Simulation summary

Q: What does DFT (PBEsol) give for randomly distributed substitutional Mo on Ni sites in NiAl intermetallic (No. 221) (c = 11.8/100 per lattice site, or 24% relative to Ni sites only)?
A: The root-mean-square displacement of the atoms from their lattice sites is 0.15 Å and the largest principal strain against the perfect crystal at equal volume (in any cell, uncertain by up to 2 points) is 2.5 %.

Task: estimate the DFT (PBEsol) result for randomly placed Zn atoms on Ta sites in Ta (Im-3m) (6.0 per 100 lattice sites).
Answer: root-mean-square displacement of the atoms from their lattice sites 0.04 Å and largest principal strain against the perfect crystal at equal volume (in any cell, uncertain by up to 2 points) 0.4 %

Task: estimate the DFT (PBEsol) result for randomly distributed substitutional Si on Zr sites in zirconium nitride ZrN (No. 225) (c = 5.8/100 per lattice site, or 12% relative to Zr sites only).
Answer: root-mean-square displacement of the atoms from their lattice sites 0.19 Å and largest principal strain against the perfect crystal at equal volume (in any cell, uncertain by up to 2 points) 0.3 %

Task: estimate the DFT (PBEsol) result for randomly distributed substitutional Cu on Co sites in cobalt silicide CoSi2 (No. 225) (c = 2.9/100 per lattice site, or 9% relative to Co sites only).
Answer: root-mean-square displacement of the atoms from their lattice sites 0.04 Å and largest principal strain against the perfect crystal at equal volume (in any cell, uncertain by up to 2 points) 0.2 %

Task: estimate the DFT (PBEsol) result for anti-site disordering in cobalt silicide Co2Si (No. 62) (long-range order parameter S = 0.74 (S = 1 fully ordered, S = 0 fully random), ferromagnetic starting moments).
Answer: root-mean-square displacement of the atoms from their lattice sites 0.19 Å and largest principal strain against the perfect crystal at equal volume (in any cell, uncertain by up to 2 points) 2.1 %

Q: What does DFT (PBEsol) give for randomly placed Ti atoms on Al sites in Al (Fm-3m) (2.9 per 100 lattice sites)?
A: The root-mean-square displacement of the atoms from their lattice sites is 0.03 Å and the largest principal strain against the perfect crystal at equal volume (in any cell, uncertain by up to 2 points) is 0.5 %.

Q: What does DFT (PBEsol) give for anti-site disordering in Cu2Al3 intermetallic (No. 164) (degree of long-range order η = 0.00, 1 for perfect order, 0 for a random alloy) (remark: the lattice partly rebuilt itself on relaxing; a cell changed shape, which a film might not allow; not fully relaxed)?
A: The root-mean-square displacement of the atoms from their lattice sites is 0.85 Å and the largest principal strain against the perfect crystal at equal volume (in any cell, uncertain by up to 2 points) is 4.8 %.

Task: estimate the DFT (PBEsol) result for randomly distributed substitutional F on Cu sites in Cu (No. 225) (concentration of 12.0 per 100 host sites) (remark: the lattice partly rebuilt itself on relaxing).
Answer: root-mean-square displacement of the atoms from their lattice sites 0.37 Å and largest principal strain against the perfect crystal at equal volume (in any cell, uncertain by up to 2 points) 2.2 %